Computed values

According to transition-state theory on r2SCAN+rVV10, the reaction Zn-O + H2O → Zn-OH + H-O of one molecule with one Zn-O bond in InGaZnO₄ in non-crystalline form (for one 2.05 Å bond chosen for a low-energy transition state, attacked Zn bonded to 4 O, leaving O bonded to 2 Ga and 2 Zn at 99°, 113° and 126° to that bond) (remark: not checked against measurements; a learned potential made the glass; other bonds change too; may be several orders of magnitude too high; the search is unsure in glasses with a metal; rough, as the saddle's unstable mode wasn't resolved; no tunnelling or back reaction) has a log10(k/s⁻¹) at 25 °C, with the molecule already next to the bond of -6.6 and a log₁₀ k_eff (effective rate per bond in s⁻¹, equilibrium with 1 bar gas, 25 °C) of -6.6.

According to r2SCAN+rVV10, one Ne atom in SiO₂ (amorphous, ordinary density, from bond switching) (remark: this method missed its lab check on average over such films; the glass is a bond-switching model; in some cells the top is approximate, as no saddle converged) has a median permeation activation energy E_P (5 cells, maximum along the most favorable pathway through the glass, measured from the free gas) of 0.10 eV, an E_top − E_gas for permeation, ZPE included (highest point of the easiest path through the glass above the free-gas level, 5-cell median) of 0.13 eV, a median diffusion activation energy E_D (5 cells, maximum along the most favourable pathway through the glass, measured from the most stable site) of 0.27 eV and a migration energy E_m including zero-point energy (highest point of the easiest path across the glass, relative to the most stable site, 5-cell median) of 0.29 eV.

At the harmonic transition-state theory on optB88-vdW//rev-vdW-DF2 level, the reaction Ru(C2H5)Cp(CO)2* + O* → Ru(cyclo[CCHCHCHCH])(C2H5)(CO)2* + OH* on Ru(10-11) (remark: the same calculation in rev-vdW-DF2 missed its lab check on barriers; a lower minimum lies just before the saddle) shows a log10 of the forward rate constant in s⁻¹ at 200 °C, per site at unit coverages of 6.2, a log10 of the forward rate constant in s⁻¹ at 300 °C, per site at unit coverages of 7.4 and a log10 of the forward rate constant in s⁻¹ at 400 °C, per site at unit coverages of 8.3.

At the transition-state theory on PBEsol with r2SCAN+rVV10's prefactor level, a single Ag atom adsorbed on Si(111) with a monolayer of H (one atop each top-layer Si atom) (remark: the same calculation in r2SCAN+rVV10 missed its lab check on barriers) shows a hopping rate per path in the easiest direction at 25 °C of 7.2e+08 s⁻¹, a hopping rate per path in the easiest direction at 100 °C of 3.6e+09 s⁻¹, a hopping rate per path in the easiest direction at 250 °C of 2.2e+10 s⁻¹ and a hopping rate per path in the easiest direction at 400 °C of 6.1e+10 s⁻¹.

At the HSE06 on r2SCAN+rVV10 geometries level, an isolated slab with 6 metal-atom layers built from bulk ferroelectric Pca21 HfO₂ in the (100) orientation (bulk spontaneous polarization along [001], 2×1 surface supercell, clean faces) (remark: not checked against measurements; the k-mesh can miss a band edge) shows an electron affinity from the bulk CBM, averaged over both surfaces of 2.64 eV.